compound  symmetry  case  method  result
Ca6Cu2Sn7  C2/m  -  DFT (r2SCAN)  crystal density 4.98 g/cm^3; E_hull (compound itself excluded from the hull) -5 meV atom⁻¹; atomisation energy per atom 3.49 eV atom⁻¹; total density of states (TDOS) at EF 0.27 per eV per atom
BaAcScHfO₆  P1, no. 1  -  DFT (r2SCAN)  magnetic moment per atom 0.00 μB/atom
PbBrF  Pnma, no. 62  -  HSEsol  calculated Eg 4.14 eV
BaSrTiGeO₆  F4̄3m, no. 216  -  hybrid DFT (HSE06)  calculated minimum vertical gap between the valence and conduction bands 4.31 eV
TlInBr₂  R3̄m, no. 166  -  r²SCAN+rVV10  heat of formation -0.79 eV atom⁻¹
BaMnFe₄O₈  P3̄1m, no. 162  -  r²SCAN+U  energy lowering from the most stable collinear to a non-collinear spin structure 3.1 meV per magnetic atom; energy gain of noncollinear order at fixed geometry 3.8 meV per magnetic atom; energy gain of noncoplanar order over the lowest coplanar or collinear state 0.0 meV per magnetic atom; energy gain ΔE of the lowest spin order identified, collinear or noncollinear, vs. the candidate's own order 4.9 meV per magnetic atom; ∠(Si, Sj) for the closest spins that are neither parallel nor antiparallel 161 °; net moment per magnetic atom from an unconstrained noncollinear calculation 0.00 Bohr magnetons
BaZnSiO4  P63  -  DFT (PBE)  atomic volume 15.4 Å^3/atom
RbZnScF₆  P4₂/mmc, no. 131  treated as non-magnetic  DFT (r2SCAN)  atomic volume 15.1 Å^3/atom
RbK₄Cl₅  Pmmn, no. 59  -  r²SCAN+rVV10  E_hull (compound itself excluded from the hull) 36 meV atom⁻¹
NaSbTeSe  Cc  -  r²SCAN with spin-orbit coupling  r2SCAN Rashba coefficient αR at the CBM 6.36 eV Å; fraction of the CBM spin texture along a single axis (r2SCAN) 100 %; r²SCAN-calculated overall uniaxial share of spin polarisation at the conduction band edge 98 %; valence-band-edge valley splitting calculated with r²SCAN 0.000 meV
NaV₄O₈  Pm, no. 6  -  r²SCAN+U  magnetic moment per atom 0.00 μB/atom
Y2Be2O5  Pc  -  hybrid DFT (HSE06)  calculated minimum vertical gap between the valence and conduction bands 3.26 eV